* rhombohedral AlNaSe$_2$ in R$\bar{3}$m: PBEsol+D3 lowest zone-centre optic mode frequency (negative when imaginary) 123.9 1/cm
* Sc8Zr2LiZn in I4/mmm: r2SCAN+SOC volume per atom 22.8 A^3/atom
* monoclinic AlIn$_2$As$_2$Sb in Cm: r2SCAN volume per atom 28.5 A^3/atom
* quaternary Heusler SnNiCoMn, +0.5% biaxial strain in the (001) plane: r2SCAN (remark: without LO-TO splitting) highest Γ-point phonon frequency 234 1/cm